First-principles data

Q: What does perturbation theory (r2SCAN) give for Pb<sub>7</sub>Bi<sub>4</sub>Te<sub>11</sub>Se<sub>2</sub> (space group C2/m, #12)?
A: The electronic permittivity, as AMSET was given it is 21.7.

Task: estimate the perturbation theory (r2SCAN) result for CdTe<sub>2</sub> (space group Pa-3, #205) (temperature: 600, bands: hse06, carriers: holes, doping: 19).
Answer: electronic permittivity, as AMSET was given it 12.6